First-principles data

Task: estimate the DFT-r2SCAN result for Sc₂MnFeGe₂C (space group No. 8).
Answer: d ln μ/d ln V of the magnetic moment μ 1.84 and B 110 GPa

Task: estimate the DFT-r2SCAN result for ScPdAgGa (space group No. 216).
Answer: gallium 4s occupation number per atom 1.3, centre of gravity of the occupied Ga 4s states with respect to the Fermi energy -6.84 eV, gallium 4p occupation number per atom 2.7 and centre of gravity of the occupied Ga 4p states with respect to the Fermi energy -2.89 eV

Q: What does DFT-r2SCAN give for Sr₂PtZrO₆ (space group No. 225)?
A: The energy above the convex hull is 0.0 meV/atom, the crystal binding energy relative to isolated atoms is 5.87 eV atom⁻¹, the density is 7.03 g/cm^3 and the formation energy per atom including spin-orbit coupling is -2.678 eV atom⁻¹.

Task: estimate the DFT-r2SCAN result for CuGa₂S₄ (space group No. 111).
Answer: single-crystal elastic constant C11 76.2 GPa, single-crystal elastic constant C12 57.9 GPa, single-crystal elastic constant C13 38.8 GPa, single-crystal elastic constant C33 79.6 GPa, single-crystal elastic constant C44 33.6 GPa and single-crystal elastic constant C66 47.7 GPa

Q: What does DFT-r2SCAN give for Na₃SbO₃ (space group No. 217)?
A: The me* (DOS) is 13 mₑ, the NC (300 K) is 1.2e+21 per cm³, the energy offset of the second conduction band from the first is 0.00 eV, the effective mass of holes is 6.6 mₑ, the valence-band density-of-states effective mass is 19 mₑ and the effective valence band density of states (300 K) is 2e+21 per cm³.

Task: estimate the DFT-r2SCAN result for LaCuSi (space group No. 194).
Answer: Vzz(La) -4.80 ×10²¹ V/m², (Vxx − Vyy)/Vzz at the La site 0.00, modulus of the lanthanum nuclear quadrupole coupling e²Qq/h 23.9 MHz, highest La NQR frequency 5.12 MHz, Vzz(Cu) 9.41 ×10²¹ V/m² and (Vxx − Vyy)/Vzz at the Cu site 0.00

Task: estimate the r²SCAN+rVV10 result for Cs₂MgPu₂Se₆ (space group No. 12).
Answer: μ_0M_s 0.25 T

Q: What does DFT-r2SCAN give for Ni₅Rh₂Cu₂ (space group No. 12)?
A: The μ_0M_s is 0.63 T and the spin polarization P at the Fermi energy is -64 %.

Task: estimate the DFT-r2SCAN result for ZrTi₂Ga₅ (space group No. 139).
Answer: 4d-projected local density of states at the Fermi level per eV per zirconium atom 0.44, 3d-projected local density of states at the Fermi level per eV per titanium atom 1.01, 4s-projected local density of states at the Fermi level per eV per gallium atom 0.022 and 4p-projected local density of states at the Fermi level per eV per gallium atom 0.14

Q: What does DFT-r2SCAN give for NbVFe₄ (space group No. 216)?
A: The niobium 4d occupation number per atom is 4.4, the centre of gravity of the occupied Nb 4d states with respect to the Fermi energy is -2.75 eV, the vanadium 3d occupation number per atom is 3.8, the centre of gravity of the occupied V 3d states with respect to the Fermi energy is -2.06 eV, the iron 3d occupation number per atom is 6.8 and the centre of gravity of the occupied Fe 3d states with respect to the Fermi energy is -2.65 eV.

Q: What does DFT-r2SCAN give for Ti2VAl3 (space group Cmmm)?
A: The bare plasma frequency ωpl is 3.09 eV, the RMS Fermi velocity is 3.39 ×10⁵ m/s, the figure of merit ρ0λ is 19.3 ×10⁻¹⁶ Ω m², the minimum plasma frequency is 2.63 eV, the max. plasma freq. is 3.45 eV and the ρλ product along the best axis is 17.1 ×10⁻¹⁶ Ω m².

Task: estimate the DFT-r2SCAN result for Ti6Pt5Ga (space group C2/m).
Answer: rigidity modulus 82.4 GPa, Young's modulus 216 GPa, Poisson's ratio (μ) 0.31, density 12 g/cm^3, B 191 GPa and elastic anisotropy (universal index) 0.84

Q: What does r²SCAN+rVV10 give for Pb₂O(OH)I (space group No. 12)?
A: The average Bader volume per Pb atom is 28.4 Å³, the average Bader volume per O atom is 16.8 Å³, the average Bader volume per H atom is 2.6 Å³ and the average Bader volume per I atom is 54.2 Å³.

Q: What does DFT-r2SCAN give for BaCa₁₀Mg₂ (space group No. 69)?
A: The reflectivity (450 nm) is 66 %, the reflectivity (550 nm) is 73 %, the reflectivity (633 nm) is 78 % and the reflectivity (650 nm) is 79 %.

Q: What does r²SCAN+rVV10 give for RbCdPuS₃ (space group No. 11)?
A: The average net Bader charge per Rb atom is 0.83 e, the average net Bader charge per Cd atom is 0.80 e, the average net Bader charge per Pu atom is 1.81 e and the average net Bader charge per S atom is -1.15 e.

Task: estimate the DFT-r2SCAN result for CuSn₂ (space group No. 225).
Answer: density of states at the Fermi level with spin-orbit coupling 0.36 per eV per atom